Calculations on monoclinic ReN2 in P2_1/c with r²SCAN yield an enthalpy of formation of 0.03 eV atom⁻¹.